Compound  Symmetry  System  Functional  Remark  Result
BaMg2As2O8  R-3  temperature: 300  DFT-HSE06  -  lattice thermal conductivity along the most conductive direction at 300 K from the Boltzmann transport equation with HSE06 2.53 W m-1 K-1; average isotopically pure lattice thermal conductivity at 300 K (BTE, HSE06) 2.08 W m-1 K-1; 4ph share of the total scattering rate of heat-carrying phonons at 300 K (HSE06 phonon BTE) 15.4 %; HSE06 BTE mean free path Λ_50 at 50% thermal conductivity accumulation at 300 K 3.2 nm; κ_lat (a axis, 300 K, HSE06 BTE) 2.53 W m-1 K-1; HSE06 phonon thermal conductivity in the b direction at 300 K from Boltzmann transport theory 2.53 W m-1 K-1
Sn2Ba3  P4/mbm  temperature: 300, mass of: Sn, mass: 28.0  Boltzmann equation in the hybrid HSE06, with Sn's mass set to 28  -  mean relative phonon linewidth at 300 K (BTE, HSE06, one element's mass changed) 1.57 %; relative coherence contribution to the lattice thermal conductivity at 300 K (BTE, HSE06, mass of one element modified) 3.46 %; HSE06-BTE ratio of four-phonon to total scattering for heat-conducting modes at T = 300 K, with the mass of one atomic species altered 30.7 %; MFP above which phonons carry half of the heat at 300 K (HSE06 Boltzmann transport, mass of one element altered) 24.4 nm
chalcopyrite SnMgAs2  I-42d  temperature: 300, mass of: Mg, mass: 9.0  Boltzmann equation in r2SCAN, with Mg's mass set to 9  -  wave-like tunneling fraction of the lattice thermal conductivity at 300 K from the Boltzmann transport equation in r2SCAN with the mass of one element altered 1.00 %; four-phonon contribution to the total scattering rate of heat-carrying phonons at 300 K with one element's mass modified (BTE, r2SCAN) 9.0 %; mean free path above which phonons carry half of the heat at 300 K (Boltzmann transport equation, r²SCAN, altered mass for one element) 280.8 nm; BTE-calculated LTC along the a axis at 300 K using r2SCAN with one element assigned a different mass 13.86 W m-1 K-1; r2SCAN lattice thermal conductivity κ_lat in the b direction at 300 K from the Boltzmann transport equation with one element's mass altered 13.86 W m-1 K-1; r²SCAN Boltzmann transport lattice thermal conductivity κ_lat along c at 300 K with an artificial mass for one element 14.49 W m-1 K-1
Ca3Ni4Sn4  I-43m  -  DFT-r2SCAN  -  formation energy -0.46 eV/atom
SnCrSe3  R-3  temperature: 300, mass of: Sn, mass: 28.1  Boltzmann equation in r2SCAN+rVV10, with Sn's mass set to 28.1  without scattering by spins  average lattice thermal conductivity at 300 K (BTE, r2SCAN) with the atomic mass of one element changed 7.66 W m-1 K-1; phonon thermal conductivity κ_ph in the highest-κ direction at 300 K, from the Boltzmann equation with r2SCAN and a modified mass for one element 10.81 W m-1 K-1; smallest principal component of the lattice thermal conductivity tensor at 300 K from the Boltzmann transport equation with r²SCAN and a modified mass for one element 1.37 W m-1 K-1; ratio of maximum to minimum directional lattice thermal conductivity at 300 K from the Boltzmann transport equation with r2SCAN and an altered atomic mass for one element 7.88; isotopically pure average lattice thermal conductivity at 300 K (r2SCAN, BTE, one element's mass changed) 7.82 W m-1 K-1; BTE-calculated LTC along the a axis at 300 K using r2SCAN with one element assigned a different mass 10.81 W m-1 K-1
VMgO3  Cmcm  -  Boltzmann equation in r2SCAN+U  without scattering by spins  κ_lat anisotropy ratio (max/min) at 300 K from BTE calculations using r2SCAN with a Hubbard U correction 1.31; lattice thermal conductivity along the least conductive direction at 300 K (BTE, r2SCAN+U) 10.37 W m-1 K-1; average lattice thermal conductivity at 300 K from the Boltzmann transport equation with r2SCAN+U 12.31 W m-1 K-1; r2SCAN+U direction-averaged lattice thermal conductivity κ_L for 50 nm grains at 300 K 6.3 W m-1 K-1
Al2Mo3Si4  C2  -  phonons alone in r2SCAN, at 300 K  -  electronic mean free path ℓ at T = 300 K calculated with r²SCAN 4.9 nm
EuAl2S4  Fddd  -  DFT-r2SCAN  -  volumetric mass density 3.47 g/cm3; energy above the convex hull of competing phases -78 meV/atom; cohesive energy (E_coh) 4.70 eV/atom